Simulation summary

When hexagonal K6AsBi in P-6m2 is calculated with WC (remark: without LO-TO splitting), the highest zone-center phonon frequency is 144 cm-1.
When triclinic C3H6Cl6Si3 in P-1 (at p = 2 GPa) is calculated with rVV10 (remark: without LO-TO splitting), the highest zone-center phonon frequency is 3048 cm-1.
We ran SevenNet-l3i5 (machine-learned potential) on rhombohedral AlCoSc2O6 in R3 (remark: without LO-TO splitting) and found that its highest zone-center phonon frequency is 614 cm-1.
We ran MACE-MPA-0 (machine-learned potential) on tetragonal Pb2HfCaO6 in P4mm (remark: without LO-TO splitting) and found that its highest zone-center phonon frequency is 705 cm-1.